| Compound | Symmetry | Theory | Volume [Å³ per atom] |
|---|---|---|---|
| Ag3Bi3ZrS8 | R-3m | r2SCAN | 23 |
| MgSnP2O7 | P-1, triclinic | r2SCAN | 13 |
| Cs3Ag2NpBr9 | P-3m1, trigonal | r2SCAN+rVV10 | 35 |
| Cs2Li2CdCl6 | C2/m, monoclinic | r2SCAN+rVV10 | 28 |
| La2RhSi2 | C2/m, monoclinic | r2SCAN | 23 |
| NbVWMo | F-43m | r2SCAN | 16 |
| Na2SnO3 | C2/m | r2SCAN | 12 |
| KNiFe(PO4)2 | P2_1/c, monoclinic | r2SCAN+U | 13 |
| Hf3AsN | Cmcm, orthorhombic | r2SCAN | 16 |
| KBrCl2 | P2_1/c, monoclinic | r2SCAN+rVV10 | 29 |
| C16H13NO3S | P-1, triclinic | r2SCAN+rVV10 | 10 |
| Nb3V8Pt | R3m, rhombohedral | r2SCAN | 15 |
| K4Pa3TaN8 | R-3m, rhombohedral | r2SCAN | 17 |
| LaGaAl2 | Ama2, orthorhombic | r2SCAN | 22 |
| LiIn2PaTe4 | P2/m, monoclinic | r2SCAN+rVV10 | 32 |
| Ru3Al2Sn | P4/mmm, tetragonal | r2SCAN | 14 |